First-principles data

Q: What does hybrid DFT (HSE06) give for interstitial gold in 4H-SiC (#186) (4H polytype, charge 0, spin 1/2, about C1 symmetry, nucleus: Si with 2 C at 1.79 to 1.83 Å, 1 Au at 2.15 Å and 2 Si at 2.45 to 2.49 Å, with the most spin) (remark: this charge is never the stable one; the isotropic part lacks core polarization)?
A: The isotropic hyperfine constant a(²⁹Si) is -425 MHz and the anisotropic ²⁹Si hyperfine constant b (A∥ = a + 2b) is -50.0 MHz.

Q: What does PBEsol on HSE06 geometries give for silicon on the nitrogen site adjacent to titanium incorporated on the silicon sublattice in β-Si3N4 (charge 0, spin 1/2, on the N site with 3 Si at a mean 1.73 Å, about Cs symmetry, nucleus: Si with 3 N at 1.78 to 1.79 Å, 2.5 Å from the atom with the most spin) (remark: the isotropic part lacks core polarization)?
A: The isotropic hyperfine constant a(²⁹Si) is 54.4 MHz and the anisotropic ²⁹Si hyperfine constant b (A∥ = a + 2b) is 1.17 MHz.

Task: estimate the hybrid DFT (HSE06) result for platinum on a lattice site adjacent to tin on a lattice site in Si (charge -1, spin 1/2, about C1 symmetry, nucleus: Si with 4 Si at 2.31 to 2.36 Å, 3.88 Å from the atom with the most spin) (remark: sensitive to the k-mesh; the isotropic part lacks core polarization).
Answer: isotropic hyperfine constant a(²⁹Si) -27.1 MHz and anisotropic ²⁹Si hyperfine constant b (A∥ = a + 2b) -2.71 MHz